DFT results

We ran r2SCAN+rVV10 on CeTe₄Br₆ (C2/m, #12) and found that its hole mass along the b-axis is 0.68 m0, its valence-band hole effective mass at an angle of 13° to the reciprocal axis a* is 2.0 m0 and its valence-band hole effective mass at an angle of 13° to c is 5.2 m0.
We ran r2SCAN with spin–orbit coupling on C₈H₁₄O₅ (P2₁, #4) and found that its valence-band spin splitting Δv is 0.00 meV and its spin-orbit-induced spin splitting in the conduction band is 0.00 meV.
We ran DFT (r2SCAN) on Ti₂Te₂S (P2₁/m, #11) and found that its minimum titanium–sulfur bond distance d_min is 2.39 Å and its minimum titanium–tellurium bond distance d_min is 2.73 Å.
When NaAgZrS₃ (P2₁/m, #11) is calculated with r2SCAN shifted to the HSE06 gap, the calculated absorption threshold measured from the band-gap energy is 0.27 eV, the direct-transition absorption onset at α = 10 × 10⁴ cm⁻¹ is 2.87 eV, the direct absorption coefficient at 589 nm is 0.00 per μm and the photovoltaic efficiency limit of a 0.5 μm film from direct optical transitions is 13.8 %.
When CdGaSbSe (R3m) is calculated with r2SCAN+rVV10, the bulk modulus divided by modulus of rigidity is 2.23, the longitudinal wave velocity is 3.94 km/s, the S-wave velocity VS is 2.09 km/s, the average sound velocity is 2.33 km/s, the θD is 228 K and the minimum lattice contribution to the thermal conductivity is 0.49 W m-1 K-1.
When Ca₅Pt₂Sb (I4/mcm, #140) is calculated with DFT (r2SCAN), the mean atomic volume is 28 Å³ per atom.
When KNiScCl6 (P312) is calculated with hybrid DFT (HSE06), the max. abs. magnetic moment per Ni atom (within atomic spheres) is 1.70 μB.
We ran r2SCAN+rVV10 on Rb₂SrPuBr₈ (P2/m, #10) and found that its net magnetization is 0.0 Bohr magnetons per atom.
When CaP₃O₉ (C222₁, #20) is calculated with DFT (r2SCAN), the net magnetization is 0.067 T.
When Tl₂PbFeBr₆ (P1̄, #2) is calculated with r2SCAN+U+rVV10, the minimum iron–bromine bond distance d_min is 2.58 Å, the minimum lead–bromine bond distance d_min is 2.98 Å and the minimum thallium–bromine bond distance d_min is 3.32 Å.
When Cs₄LaI₇ (C2/m, #12) is calculated with r2SCAN+rVV10, the energy above hull (E_hull) is 68 meV per atom, the atomization energy per atom is 3.20 eV/atom, the ρ_calc is 4.04 g/cm³ and the formation energy per atom including spin-orbit coupling is -1.724 eV/atom.
We ran DFT (r2SCAN) on CaAu4Zn6 (P-6m2) and found that its plasma frequency is 5.66 eV, its root mean square (RMS) electron velocity on the Fermi surface is 7.86 ×10⁵ m/s, its electrical resistivity times electron MFP is 13.1 ×10⁻¹⁶ Ω m², its min. plasma freq. is 4.63 eV, its maximum plasma energy ħω_p is 7.28 eV and its figure of merit ρλ along the optimal transport axis is 8.89 ×10⁻¹⁶ Ω m².